{"compound": "Be4HgTe5", "space_group": "I-4m2, tetragonal", "system": "(116) surface plane", "method": "r²SCAN+rVV10", "remark": "perhaps lowered by a distortion", "surface energy per unit area [J/m2]": 0.52}
{"compound": "LaNaSb2O7", "space_group": "Imma, orthorhombic", "system": "(011) surface plane", "method": "r2SCAN", "surface energy per unit area [J/m2]": 1.45}
{"compound": "Ca2SnS4", "space_group": "Pnma", "system": "(010) surface", "method": "r²SCAN+rVV10", "surface energy per unit area [J/m2]": 0.66}
{"compound": "La3AlO6", "space_group": "Pnma", "system": "(111) surface", "method": "r2SCAN", "remark": "perhaps lowered by a distortion", "surface energy per unit area [J/m2]": 0.95}
{"compound": "AlLaBr6", "space_group": "P4122, tetragonal", "system": "(101) surface plane", "method": "r2SCAN", "remark": "perhaps lowered by a distortion", "surface energy per unit area [J/m2]": 0.09}
{"compound": "CoMn2As3", "space_group": "P-3m1, trigonal", "system": "(10-10) surface plane", "method": "r2SCAN", "surface energy per unit area [J/m2]": 1.04}
{"compound": "W4NiMgN8", "space_group": "P2/m, monoclinic", "system": "(001) surface plane", "method": "r2SCAN", "surface energy per unit area [J/m2]": 1.51}
{"compound": "Ga2S3", "space_group": "C2221, orthorhombic", "system": "(010) surface plane", "method": "r2SCAN", "surface energy per unit area [J/m2]": 0.46}
{"compound": "C", "space_group": "Fd-3m, cubic", "system": "(311) surface plane", "method": "r2SCAN", "surface energy per unit area [J/m2]": 4.71, "expt.": "C (diamond, Fd-3m): surface energy = 5 J/m² (freshly cleaved, rounded value)"}
{"compound": "HfGeSi", "space_group": "Cmcm, orthorhombic", "system": "(001) surface plane", "method": "r2SCAN", "surface energy per unit area [J/m2]": 1.36}
{"compound": "Co2FeTi", "space_group": "P4/mmm, tetragonal", "system": "(100) surface plane", "method": "r2SCAN", "surface energy per unit area [J/m2]": 2.36}
{"compound": "Ni2Nd2S", "space_group": "R-3m, rhombohedral", "system": "(10-17) surface plane", "method": "r2SCAN", "surface energy per unit area [J/m2]": 1.18}